At the PBEsol level, Cd3ZnSe3Te (Pm) shows a calculated band gap of 0.60 eV.